formula & space group & system & observed & functional & remark & result \\
\hline
La8As4SbP3 & I4/mmm & - & - & r²SCAN & - & ΔH_mix relative to La2AsSb (P4/mmm) and La2AsP (P4/mmm) 3.336 meV/atom \\
monoclinic Ca5CoO6 & C2/m & neutral Ca vacancy (site 1 of 3), 36-atom cell & - & r²SCAN & - & mean outward NN displacement Δr around the defect 0.218 Å; maximum atomic displacement in the host lattice 0.406 Å \\
rhombohedral Mg3YNi8 & R3m & - & - & r²SCAN & - & DOS within ~0.4 eV of EF 0.875 states/eV per atom \\
monoclinic Cs2BaI4 & C2/m & - & - & GGA-PBEsol & - & directionally averaged hole effective mass (harmonic mean) 0.816 mₑ; Voigt–Reuss–Hill shear modulus 4.77 GPa; VRH Young's modulus 12.33 GPa; ν (Hill average) 0.292; polycrystalline longitudinal sound velocity 1.944 km s⁻¹ \\
La2CuO4 & Cmce & Pb substituting for La, 1 in 8 & - & HSE & - & DOS within ~0.4 eV of EF 0.111 states/eV per atom \\
B20 PdAl & - & - & - & HSE & - & DOS within ~0.4 eV of EF 0.232 states/eV per atom \\
tetragonal Ti3GeO8 & P-4m2 & neutral Ge vacancy, 48-atom cell, from the pure elements & - & r²SCAN+D3(BJ) & - & ΔEf 12.11 eV \\
tetragonal Hf2In5 & P4/mbm & (100)-oriented surface, 10.2 Å film & - & HSE & doubtful: it includes the strain energy of another functional's geometry & surface energy 1.24 J/m² \\
orthorhombic SrCrMn2F8 & Cmmm & (100)-oriented surface, 7.0 Å film & - & r²SCAN+rVV10 & not the ground state & theoretical energy gap 0.75 eV \\
cubic Hf6CoPt & Pm-3 & - & - & PBEsol+DMFT & - & largest persistent d-electron local moment in the paramagnet 0.267 μ_B; largest instantaneous d-shell moment m_inst 1.540 μ_B; effective mass enhancement 1.083 \\
Mg5In2Sn2 & - & slab model of the (001) surface, about 12 Å thick (on the ordered crystal's own axes), with Ga for the outermost In & - & r²SCAN & - & E_vac − EF 3.78 eV \\
NiAsS & P213 & neutral Ni vacancy, 24-atom cell & - & r²SCAN & - & mean outward NN displacement Δr around the defect 0.010 Å; maximum atomic displacement in the host lattice 0.072 Å \\
La3Y2Au3 & - & slab model of the (001) surface, about 11 Å thick (on the ordered crystal's own axes) & - & r²SCAN & - & E_vac − EF 2.94 eV \\
tetragonal Hf2PdH2 & I4/mmm & (101)-oriented surface, 6.1 Å film & - & PET-MAD-S 1.6 (machine-learned potential) & - & surface energy 2.06 J/m² \\
triclinic MgGaAlSe2Te2 & P1 & Br at the Se position (site 1 of 2), 1 in 10 & - & GGA-PBEsol & - & M_tot per cell 1 μ_B; highest spin moment of any atom 0.217 μ_B \\
monoclinic Ge2C & P2_1 & - & - & r²SCAN & - & DOS within ~0.4 eV of EF 0.093 states/eV per atom \\
W2Pt4Ni3 & - & slab model of the (100) surface, about 8 Å thick (on the ordered crystal's own axes), with Cu for the outermost Ni & - & HSE & - & DOS within ~0.2 eV of EF 0.342 states/eV per atom \\
orthorhombic TiTa2Mo & Immm & - & - & GGA-PBEsol & - & DOS within ~0.4 eV of EF 1.154 states/eV per atom \\
monoclinic Pt4AuSn & P2_1/m & (001)-oriented surface, 20.8 Å film & - & rMS-RPBEl & doubtful: it includes the strain energy of another functional's geometry & surface energy 1.07 J/m² \\
Ti6Ga2N & P4/mmm & neutral B interstitial, 36-atom cell & - & DFT-LDA & - & DOS within ~0.4 eV of EF 0.995 states/eV per atom \\
orthorhombic CuInS2 (copper indium disulfide) & Pna2_1 & (010)-oriented surface, 15.5 Å film & CuInS2 (I-42d): ionisation energy = 5.05 eV & GGA-PBEsol & - & ionization energy 5.06 eV \\
orthorhombic ZnSe (zinc(II) selenide) & Pmmn & (100)-oriented surface, 8.0 Å film & ZnSe (F-43m): surface energy = 0.6 J/m² ((110) face, fracture energy, fracture experiments) & Stillinger-Weber (force field) & - & surface energy 0.75 J/m² \\
orthorhombic Ta2Nb3Ge & Cmmm & - & - & DFT-LDA & doubtful: it includes the strain energy of another functional's geometry & ΔHf -0.13 eV atom⁻¹ \\
HfNb2V3N6 & P3m1 & neutral Hf vacancy, 48-atom cell & - & GGA-PBEsol & - & DOS within ~0.4 eV of EF 0.395 states/eV per atom \\
tetragonal MgAu5As & P4/mmm & Ag at the Au position (10-fold site), 1 in 20 & - & TM & - & DOS within ~0.4 eV of EF 0.364 states/eV per atom \\
monoclinic ordered Hf0.75Zr0.25O2 & Pm & - & - & r²SCAN & - & me* 0.97 mₑ \\
trigonal Cd5ZnSe5Te & P3 & neutral Te-on-Cd antisite defect (site 3 of 3), 36-atom cell, from the pure elements & - & r²SCAN & - & ΔEf 3.08 eV \\
orthorhombic La2Pd2Pt2AgGa3 & I2_12_12_1 & - & - & PET-OMat-S (machine-learned potential) & - & isotropic aggregate VS 1.329 km s⁻¹; Debye temperature from elastic constants 164.8 K \\
NiV2Se6 & C2/m & Ti substituting for V, 1 in 6 & - & MS-B86bl & - & DOS within ~0.4 eV of EF 0.332 states/eV per atom \\
Sc3PTe & P21/m & (010) surface, 3.9 Å film & - & r²SCAN & - & surface energy 1.10 J/m² \\
tetragonal AuCu2Zn & I4/mmm & (100)-oriented surface, 3.8 Å film & - & DFT-LDA & doubtful: the k-mesh, or the interpolation on it, may be too coarse & DOS within ~0.2 eV of EF 0.381 states/eV per atom \\
trigonal YCuSe2 & P3m1 & (11-20)-oriented surface, 6.1 Å film & - & r²SCAN & - & conduction band minimum below the vacuum level 3.42 eV \\